First-principles data

amorphous SiO2 with 4.1 OH/nm², band of the antisymmetric C-H stretch of CH3 bonded to Si (4 modes per cell) at the reacting site after the step O-H* + SiMe3(OEt) → O-SiMe2(OEt)* + CH4, lateral cell size 1.5 nm² by PBEsol (remark: not checked against measurements; one small patch, and a learned potential made the glass; the product may have lower forms; rough, from few k-points) => infrared intensity (per cell, summed over both in-plane directions) 1900 km/mol